Computed values

At the r²SCAN level, an O vacancy (charge +1; the missing O was bonded to 2 In and 1 Ga; nearest metals Ga at 1.8 Å, In at 2.0 Å, In at 2.5 Å, Ga at 3.5 Å and In at 3.5 Å) in amorphous InGaZnO4 quenched at 270 K/ps (remark: not checked against measurements; a learned potential made the glass; this form is never the stable one in HSE06) shows a standard deviation of the full EPR spectrum due to In, Ga and H hyperfine splittings of 95.8 mT, a residual In, Ga and H hyperfine-induced ESR width without the dominant nucleus (SD of the full spectrum about its centre) of 40.7 mT and a spin participation ratio (as a fraction of a cell of about 170 atoms) of 0.035.